Simulation summary

gaseous V(SiMe3)Cl3, name: trichloro(trimethylsilyl)vanadium by ωB97M-V//ωB97X-D3(BJ) => change in the cation's energy on relaxing from the neutral's geometry (the cation is rearranged) -1.83 eV, change in the anion's energy on relaxing from the neutral's geometry -0.61 eV
gaseous TeCl(OSiMe3), name: chloro(trimethylsiloxo)tellurium by ωB97M-V//ωB97X-D3(BJ) => change in the cation's energy on relaxing from the neutral's geometry -0.33 eV, change in the anion's energy on relaxing from the neutral's geometry -1.53 eV
gaseous TiCl4(thf), name: tetrachloro(tetrahydrofuran)titanium by ωB97M-V//ωB97X-D3(BJ) => change in the cation's energy on relaxing from the neutral's geometry -1.13 eV, change in the anion's energy on relaxing from the neutral's geometry -0.54 eV
gaseous SeH(NEt2), name: (diethylamido)hydridoselenium by ωB97M-V//ωB97X-D3(BJ) (remark: the ion is at best metastable) => change in the cation's energy on relaxing from the neutral's geometry -1.30 eV